Calculated properties

compound & space group & case & method & remark & result \\
\hline
Ti$_4$FeRh & No. 123 & (110) surface plane, 8.5 Å film & DFT (PBEsol) & - & work function Φ 4.22 eV \\
Pt$_2$S$_3$Se & No. 156 & neutral Cu in an interstitial position (Cu$_\text{i}$), 36-atom cell, from the pure elements & r²SCAN+D3(BJ) & - & defect formation energy 1.17 eV \\
Cr$_2$AsPS$_8$ & No. 8 & - & SevenNet-0 (machine-learned potential) & doubtful: it includes the strain energy of another functional's geometry & ΔE$_{mix}$ vs. C2/m CrPS$_4$ and C2/m CrAsS$_4$ 4.450 meV/atom \\
GaAl$_3$P$_4$ & No. 25 & neutral Ga vacancy (V$_\text{Ga}$), under -0.75% of biaxial strain in the (100) plane ({110} on the underlying cubic axes), 32-atom cell & DFT (PBEsol) & doubtful: the moment doesn't fit the electron count, so bands are partly filled on this k-mesh & optical reflectivity at a wavelength of 589 nm 22.95 %; real refractive index (589 nm) 2.834; imaginary refractive index (589 nm) 0.114; real refractive index (193 nm) 1.211; imaginary refractive index (193 nm) 2.638 \\
CaHfO3 & Imma & neutral Ca vacancy, 30-atom cell, from the pure elements & MACE-MPA-0 (machine-learned potential) & - & defect formation energy 7.80 eV \\
Y$_3$Au$_2$Zn & No. 123 & - & WC & doubtful: it includes the strain energy of another functional's geometry & formation energy from the elements -0.71 eV atom⁻¹ \\
MgCd$_4$HgS$_6$ & No. 8 & neutral Hg-on-Cd antisite (Hg$_\text{Cd}$) (site 1 of 4), 36-atom cell & DFT-LDA & - & theoretical largest energy gap near the Fermi level 0.738 eV; theoretical highest occupied to lowest unoccupied eigenvalue gap 0.738 eV \\
AgAu$_2$Sn & No. 36 & - & PET-OMat-S (machine-learned potential) & - & formation energy from the elements -0.05 eV atom⁻¹ \\
CePdSb$_2$ & No. 129 & neutral Sb vacancy (V$_\text{Sb}$) (4-fold site), 32-atom cell, from the pure elements & HSE06 hybrid DFT & doubtful: it includes the strain energy of another functional's geometry & defect formation energy 2.53 eV \\
Hf2PdAg3 & P4mm & neutral Ag vacancy (next to 4 Ag, 5 Hf and 1 Pd), 24-atom cell, from the pure elements & HSE06 hybrid DFT & doubtful: it includes the strain energy of another functional's geometry & defect formation energy 1.45 eV \\
Ti8In & I4/mmm & - & BEEF-vdW & doubtful: it includes the strain energy of another functional's geometry & formation energy from the elements -0.02 eV atom⁻¹ \\
CoPt & - & (10-10) surface slab, about 9 Å thick, with Pd for the outermost Pt & HSE03 & - & net magnetic moment μ 1.21 μB per atom \\
Ti$_2$CuAl$_3$ & No. 194 & - & DFT (PBEsol) & - & cell volume per atom 14.9 A^3/atom \\
Hf$_2$S$_3$Se & No. 156 & Ta-for-Hf substitution (Ta$_\text{Hf}$) (site 4 of 4), 1 in 12 & HSE06+D3(BJ) & doubtful & total spin moment m$_s$ of the cell 0.500 μB; maximum site-projected spin moment 0.209 μB \\
RuRhZnSn & F-43m & (110) surface, 4.4 Å film & SOGGA & - & work function Φ 4.70 eV \\
Mg$_2$Pt$_9$Sb & No. 123 & neutral Pt vacancy (V$_\text{Pt}$) (site 2 of 4), 24-atom cell, from the pure elements & r2SCAN meta-GGA & - & defect formation energy 1.44 eV \\
Ca$_2$Pt$_4$ZnSi$_3$ & No. 115 & neutral Pt vacancy (V$_\text{Pt}$) (site 2 of 3), 40-atom cell, from the pure elements & SOGGA & doubtful: it includes the strain energy of another functional's geometry & defect formation energy 1.94 eV \\
NaInSi$_2$O$_6$ pyroxene & - & (001) surface plane, 7.7 Å film & HISS & - & conduction band minimum below the vacuum level 3.58 eV \\
Co$_3$Pt$_4$Cu & No. 123 & - & DFT (PBEsol) & - & second-order elastic constant C$_{13}$ 189.1 GPa; second-order elastic constant C$_{33}$ 322.9 GPa; second-order elastic constant C$_{44}$ 134.1 GPa; maximum site-projected spin moment 1.919 μB; Poisson's ratio (Hill) 0.302; isotropic aggregate V$_P$ 4.916 km s⁻¹ \\
NbMo$_2$SSe$_5$ & - & neutral Se vacancy (V$_\text{Se}$) (site 1 of 5) in a sheet, 27-atom cell & GFN1-xTB (tight binding) & - & DOS near E$_F$ (about ±0.4 eV) 0.597 states/eV per atom \\
Li2SnS3 & C2/c & neutral Sn-on-S antisite (site 2 of 3), 24-atom cell, from the pure elements & HSE06 hybrid DFT & doubtful: it includes the strain energy of another functional's geometry & defect formation energy 2.26 eV \\
Au$_2$AgZn$_4$ & No. 166 & - & HSE06 hybrid DFT & doubtful: it includes the strain energy of another functional's geometry & formation energy from the elements -0.18 eV atom⁻¹ \\
U$_2$W & No. 139 & (100) surface plane, 6.8 Å film & r2SCAN meta-GGA & - & average nearest-neighbor distance 2.642 angstrom; distance between the top and bottom atomic planes of the slab 4.735 angstrom; shortest interatomic contact 2.571 angstrom \\
Hf$_2$V$_3$Co & No. 166 & neutral B in an interstitial position (B$_\text{i}$), 24-atom cell, from the pure elements & MS0 & doubtful: it includes the strain energy of another functional's geometry & defect formation energy 0.33 eV \\